Simulation summary

According to HSE12s, Sr4Y3Sc5O16 in Pm has a calculated electronic band gap of 5.49 eV.
At the HSE06 level, Y2O2Te in I4/mmm shows a calculated electronic band gap of 1.66 eV.
At the vdW-DF3-opt2 level, VCr3B2 in Fmm2 (+0.8% [001] uniaxial strain) shows a D(E) averaged from about 0.2 eV below to about 0.2 eV above E_F of 0.824 states/eV per atom, an E_strain of 0.805 meV atom⁻¹ and a uniaxial stress (tension positive) of 3.402 GPa.
At the r²SCAN level, Al3NAs2 in I-4m2 (biaxial ε_∥ = +3%, (001) plane) shows a cell volume per atom of 18.1 Å^3/atom.
According to r²SCAN, CoInSi in P21/m (+3% biaxial strain in the (010) plane) has an a-axis lattice constant of 4.765 Å, a lattice constant b of 3.839 Å, a c of 5.447 Å, a ρ of 7.057 g/cc, a mean nearest-neighbour (NN) spacing of 2.419 Å and a shortest center-to-vertex distance in the Si coordination polyhedron of 2.273 Å.
According to HSE06, Fe2Pd3Cu in P4/mmm has an enthalpy of formation of -0.33 eV atom⁻¹.
At the SevenNet-0 (machine-learned potential) level, Pd3In in Pm-3m (-1.6% uniaxial strain along [110]) (remark: without LO-TO splitting) shows a highest Γ-point phonon frequency of 173 cm^-1.
According to PBEsol, Al3P2As in P3m1 (+1.5% [1-100] uniaxial strain) has a lowest zone-center optical phonon frequency (negative if imaginary) of 74.35 cm^-1, a mean κ_lat (T = 300 K) of 44.28 W/mK, a 300 K lattice thermal conductivity (LTC) transverse to the c axis of 50.34 W/mK, a c-axis lattice thermal conductivity at 300 K of 32.15 W/mK and an average lattice thermal conductivity of the isotopically pure crystal at 300 K of 44.28 W/mK.
According to PET-MAD-S 1.6+D3(BJ) (machine-learned potential), Cd2HgZn3S6 in P3m1 ((10-10) in-plane biaxial strain of +2%, no out-of-plane cell relaxation) has an E_strain of 8.222 meV atom⁻¹ and a half-trace of the in-plane stress tensor (compression negative) of 2.864 GPa.
According to LDA, AlGa4P4Sb in R3m has an enthalpy of formation of -0.36 eV atom⁻¹.
At the PBEsol level, LiAsF6 in R-3 shows an elastic modulus C33 of 52.32 GPa, an elastic modulus C44 of 18.85 GPa, a Poisson's ratio from the Hill-averaged bulk and shear moduli of 0.125, a longitudinal sound speed in the polycrystalline material of 3.377 km s⁻¹, a S-wave velocity of the polycrystalline material of 2.211 km s⁻¹ and a Θ_D (elastic) of 312.9 K.
According to HSE06, Zr2Ir3In2 in R-3m has a bulk modulus K of 167 GPa.
According to SevenNet-0 (machine-learned potential), Zr2N2Te in P63/mmc (P = 5 GPa) (remark: without LO-TO splitting) has a highest Γ-point phonon frequency of 483 cm^-1.
According to PBEsol, SnZn3Se2STe in Cm has a calculated lowest direct bandgap of 1.440 eV.
According to BEEF-vdW, Mg2CdHgTe4 in I-4 has a lowest zone-center optical phonon frequency (negative if imaginary) of 31.02 cm^-1.
According to optB88-vdW, In2Si in I4/mcm (on the lattice of In2Al) has a D(E) averaged from about 0.2 eV below to about 0.2 eV above E_F of 0.420 states/eV per atom.